First-principles data

With r2SCAN, we obtain for intermetallic W2IrPt [P2/m] (superlattice, 2/2 stacking) a mean bond length at the Pt site for 12-fold coordination of 2.786 Å and a mean bond length at the Ir site for 12-fold coordination of 2.767 Å.

With r2SCAN, we obtain for intermetallic MoPdPt [Cmme] (superlattice, 2/2 stacking) a mean bond length at the Pt site for 12-fold coordination of 2.792 Å.

With PBEsol, we obtain for intermetallic VFe2Pt2 [C2/m] (remark: doubtful) a mean bond length at the Pt site for 12-fold coordination of 2.656 Å.

With PBEsol, we obtain for intermetallic FeCoNiPt [Pmm2] (superlattice, 1/1 stacking) a mean bond length at the Pt site for 12-fold coordination of 2.563 Å.